Computed values

| Formula | Space group | Case | Theory | Remark | Result |
|---|---|---|---|---|---|
| triclinic BaAg<sub>2</sub>Bi<sub>2</sub> | #2 | indium-on-silver substitution (6-fold site), 1/12 substitution | MACE-MPA-0 (machine-learned potential) | - | substitutional energy 0.2 eV |
| tetragonal Co<sub>2</sub>ZnAl<sub>3</sub> | #123 | (110) slab, thickness t = 6.1 Å | SevenNet-0 (machine-learned potential) | - | surface energy γ 1.6 J/m^2 |
| triclinic IrRh<sub>3</sub>P<sub>8</sub> | #1 | - | GW (G₀W₀@r2SCAN) | - | computed bandgap 1.0 eV |
| trigonal CsGeO<sub>6</sub>I | #149 | neutral interstitial hydrogen, 27-atom simulation cell, with respect to the elemental phases | HSE | doubtful: it includes the strain energy of another functional's geometry | formation energy E<sub>f</sub> 0.0 eV |
| rhombohedral Sn<sub>3</sub>Te<sub>4</sub> | #166 | arsenic-on-tin substitution (site 2 of 2), 1/12 substitution | r2SCAN+rVV10 | - | lattice parameter a 4.307 Å; unit-cell edge length c 41.28 Å; average distance from the impurity site to the 6 nearest atoms 2.988 Å; volume change per atom -0.792 % |
| trigonal Ga<sub>2</sub>Al<sub>4</sub>P<sub>3</sub>As<sub>3</sub> | #156 | magnesium-on-aluminum substitution (site 4 of 4), 1/16 substitution | HSE | - | computed widest gap in the density of states around E<sub>F</sub> 1.878 eV; computed E<sub>gap</sub> (HOMO-LUMO) 0.000 eV |
| Mn2Pd3 | I4/mmm | (101) surface, 9.0 Å film | r²SCAN | not the ground state | workfunction 4.0 eV |
| monoclinic InAl<sub>3</sub>AsSb<sub>3</sub> | #8 | (010) slab, thickness t = 6.5 Å | HSEsol | - | ionization potential (IP) 5.4 eV |
| tetragonal SrIr<sub>2</sub>In<sub>2</sub> | #129 | (100) slab, thickness t = 6.7 Å | HSEsol | doubtful: it includes the strain energy of another functional's geometry | surface energy γ 1.2 J/m^2 |
| tetragonal Pt<sub>5</sub>CdP | #123 | - | GGA-PBEsol | - | density of states N(E) averaged over approximately E<sub>F</sub> ± 0.4 eV 0.451 states/eV per atom |
| tetragonal Ca<sub>2</sub>Au<sub>3</sub>Ga<sub>4</sub>Al | #115 | neutral calcium-site vacancy, 30-atom simulation cell, with respect to the elemental phases | BEEF-vdW | doubtful: it includes the strain energy of another functional's geometry | formation energy E<sub>f</sub> 2.7 eV |
| tetragonal GaAlPSb | #115 | neutral phosphorus on the gallium site, supercell size: 32 atoms | r2SCAN+D4 | - | M<sub>tot</sub> per cell 0.000 Bohr magnetons; largest single-site spin moment (m<sub>max</sub>) 0.000 Bohr magnetons |
| monoclinic Ti<sub>10</sub>CuSb<sub>5</sub> | #5 | neutral copper on the titanium site (6-fold site), supercell size: 32 atoms | GGA-PBEsol | - | density of states N(E) averaged over approximately E<sub>F</sub> ± 0.4 eV 0.968 states/eV per atom |
| monoclinic LiPoO<sub>2</sub>Br | #11 | (010) slab, thickness t = 8.2 Å | r2SCAN+rVV10 | - | computed bandgap 3.2 eV |
| tetragonal Mg<sub>4</sub>IrCu | #123 | - | GGA-PBEsol | - | cell volume per atom 17 A^3/atom |
| Na2SnI4 | Cmmm | - | GGA-PBEsol | - | formation energy per atom -1.1 eV atom⁻¹ |
| orthorhombic Cs<sub>2</sub>CuMnI<sub>5</sub>Cl | #42 | - | LDA+U | - | largest single-site spin moment (m<sub>max</sub>) 4.308 Bohr magnetons |
| RhPtNiAl3 | P4mm | neutral Rh vacancy, 24-atom cell | r²SCAN | - | average outward displacement of the defect's nearest neighbors -0.059 Å; maximum atomic displacement in the host lattice 0.061 Å |
| cubic RhCo<sub>3</sub> | #221 | (311) slab, thickness t = 4.3 Å | r²SCAN | - | workfunction 4.7 eV |
| orthorhombic Mg<sub>2</sub>Au | #62 | neutral magnesium-site vacancy (site 2 of 2), supercell size: 24 atoms | GGA-PBEsol | - | density of states N(E) averaged over approximately E<sub>F</sub> ± 0.4 eV 0.348 states/eV per atom |
| monoclinic PdNb<sub>2</sub>Se<sub>6</sub> | #12 | - | r2SCAN+rVV10 | - | lattice parameter a 12.60 Å; b 3.386 Å; unit-cell edge length c 10.47 Å |
| monoclinic Cd<sub>2</sub>Si<sub>2</sub>SbPAs<sub>2</sub> | #5 | - | vdW-DF-C09 | - | formation energy per atom 0.0 eV atom⁻¹ |
| monoclinic NiAu<sub>2</sub>Zn<sub>2</sub> | #12 | (001) slab, thickness t = 5.3 Å | GGA-PBEsol | - | computed bandgap 0.0 eV |
| Pt3Ag | I4/mmm | Mg substituting for Ag, 1 in 8 | r²SCAN | - | substitutional energy -2.4 eV |